First-principles data

amorphous InGaZnO4 with 6.9 OH groups/nm², C atom (bonded to 3 C) of intact adsorbed Pt(MeCp)Me3, areal coverage of 0.86 per square nanometer
functional: r2SCAN ΔSCF on r2SCAN+rVV10 geometries
remark: not checked against measurements; one small patch, and a learned potential made the glass; the surface is metastable, as it has a lower form; partly dissociated, with a bond stretched by over 18%; a bond of the surface opens
core-level C 1s binding-energy shift (relative to C bonded to 3 C and Pt in gaseous Pt(MeCp)Me3): -1.65 eV
initial-state part of the C 1s shift (relative to C bonded to 3 C and Pt in gaseous Pt(MeCp)Me3): -0.76 eV
final-state (screening) part of the C 1s shift (relative to C bonded to 3 C and Pt in gaseous Pt(MeCp)Me3): -0.89 eV